[r2SCAN+rVV10 on rescaled rev-vdW-DF2 geometries] substitutional Zr at the W site 5.1 Å below the Si-terminated (112) surface of tetragonal WSi2 (remark: the same calculation in rev-vdW-DF2 missed its lab check on pure metals): E_sub (Zr replacing W, solid Zr and W as references) = 0.59 eV
[optB88-vdW//rev-vdW-DF2] reaction Al(CH3CH(CH2)CH3)3* → Al(CH3CH(CH2)CH3)2* + CH3CH(CH2)CH3* on Al/Ni-terminated NiAl(110) precovered with 1.8 acac per nm², 1.64 nm² cell, acac: acetylacetonate (remark: the same calculation in rev-vdW-DF2 missed its lab check on clean surfaces' barriers): activation energy from the adsorbed reactant = 0.27 eV, Ea,app (from the gas-phase reactant) = -1.25 eV, transition-state energy relative to that on the clean surface, both referenced to the gas phase = -0.02 eV
[r2SCAN+rVV10] free-standing TiO2 in the rutile structure (P42/mnm, (110) slab, thickness = 6 cation layers), 2×1 cell, bare, doped with 1 Sr for Ti and 1 O vacancy per 38 Å² cell, dopants in the outermost cation layer (remark: not checked against measurements): solution energy (taking up rock-salt SrO and giving off rutile TiO2) = -0.499 eV per Sr, ΔE_vac(doped) − ΔE_vac(undoped) with ΔE_vac taken as dopant-side face minus far face = -1.15 eV
[HSE06 + one-dimensional multiphonon theory] InGaZnO4 (P2/m), W on In's site next to a vacancy of Ga, with its cations ordered, on the In site with 6 O neighbours at a mean 2.19 Å, net spin 1 μB at charge +1 and 0 μB at charge 0, in a metastable form at charge +1 (remark: the same atoms are lower as another defect; the carrier changes its orbital on the way; from an extrapolated curve; near or past the s-wave limit, so it only shows fast capture; such values missed their lab check badly, and real capture can be far faster): direct MPE hole capture cross section at room temperature (initial charge 0) = 4.4e-14 cm², direct MPE hole capture cross section at 150 K (initial charge 0) = 7e-14 cm², direct MPE hole capture cross section at 450 K (initial charge 0) = 3.2e-14 cm², direct multiphonon rate coefficient for hole capture at room temperature into the defect with initial charge q = 0 = 3.6e-07 cm³/s, local Arrhenius activation energy of the cross-section for capturing a hole at charge 0, near 300 K = -0.02 eV
[HSE06-D3(BJ)//r2SCAN+rVV10] BaF2(111) surface, reaction Ba* + 2 F* + SiCl4(g) → Ba vacancy + BaFCl(g) + SiFCl3(g) at a top Ba atom (originally bonded to 7 F), 1.48 nm² cell (remark: r2SCAN+rVV10 missed its lab check on which materials etch): overall ΔE per removed atom = 5.09 eV
[DD-PBE0] H interstitial in an amorphous Sn-Zn mixed oxide (Sn:Zn = 1:2 by moles of metal), 154-atom sample no. 5 (remark: a learned potential made the glass; not checked against measurements): E_CBM − ε(+1/-1) for the lowest-energy site at each q (hydride only at q = -1) = -0.38 eV, depth of the thermodynamic transition level ε(+1/-1) below the CBM, using the most stable site for each charge = 0.29 eV
[r²SCAN] HfO2 (No. 29), O-O pair (O_i–O_i), charge 0, at a 3-fold site of O, C1 symmetry, local vibrational mode: the highest of 2, mainly a stretch of O-O: modal KE fraction (O neighbor, 1.46 Å from defect O) = 0.56, fraction of the mode's kinetic energy on one of the two O atoms of the defect = 0.41
[RPBE] H diffusion in fcc Ir along the Σ3 (112) symmetric tilt grain boundary with tilt axis [1-10] (remark: the same calculation in r2SCAN missed its lab check): E_seg relative to the most stable bulk Ir site (negative = bound) = -0.61 eV
[RPBE on r2SCAN+rVV10 geometries] short-circuited Ti(0001)/Pca2_1-HfO2(001)/Ti(0001) heterostructure, 8 cation planes thick, hcp Ti strained to fit the film, abrupt single-domain model, polarization counted from cubic fluorite (remark: the same calculation in r2SCAN+rVV10 missed its lab check; includes any change in the interface's bonding): electron barrier with polarization pointing away from the electrode minus that with it pointing toward the electrode = 0.24 eV
[r²SCAN] rhombohedral perovskite LaAlO3, Mn on the Al site (Mn_Al), net spin 3 μB at charge +1 and 4 μB at charge 0 (remark: a lower electronic state was found; such values missed their lab check): relaxation energy in charge state +1, from the equilibrium geometry of charge state 0 = 1.22 eV, S (q = +1, from the q = 0 geometry) = 28, energy of the effective phonon mode at charge +1, 1D configuration coordinate for the +1/0 transition = 37 meV, relaxation energy in charge state 0, from the equilibrium geometry of charge state +1 = 1.30 eV, S (q = 0, from the q = +1 geometry) = 31, energy of the effective phonon mode at charge 0, 1D configuration coordinate for the +1/0 transition = 37 meV
[PBEsol on HSE06 geometries] hexagonal GaN, Be-Fe pair (Be_i–Fe_Ga), charge +2, spin 5/2, about Cs symmetry, nucleus: Ga with 4 N at 1.94 to 1.96 Å, 3.22 Å from the atom with the most spin, mean of 2 alike (remark: the isotropic part lacks core polarization): A_iso(⁶⁹Ga) = 8.26 MHz, axial hyperfine coupling constant b of ⁶⁹Ga (with A∥ = a + 2b) = 1.38 MHz
[r²SCAN] RhSi (No. 198), B20 structure, in tension along [111], other stresses relaxed: minimum eigenvalue of the acoustic tensor at 12.5% tensile strain = 9.9 GPa